Simulation summary

An added Co atom in cubic NiSi2 in Fm-3m, #225 (Ni-site kick-out, with the displaced Ni kept in the cell) was studied in DFT-r2SCAN (remark: the real crystal may never be dilute in its defects), where its distance from the Co defect atom to the nearest Ni site of the perfect lattice equals 0.02 Å.